First-principles data

Zr₃ScAu₄ (I4mm) by PBEsol (remark: doubtful: the cell and its end members may not have kept one structure) => alloy formation enthalpy from the P4/nmm parent compounds ZrAu and ScAu 10.09 meV per atom
ZrScAu2 (P4mm) by PBEsol (remark: doubtful: the cell and its end members may not have kept one structure) => alloy formation enthalpy from the P4/nmm parent compounds ZrAu and ScAu 39.96 meV per atom
ZrSc₃Au₄ (I4mm) by HSE06 (remark: doubtful: the cell and its end members may not have kept one structure) => alloy formation enthalpy from the P4/nmm parent compounds ZrAu and ScAu 52.37 meV per atom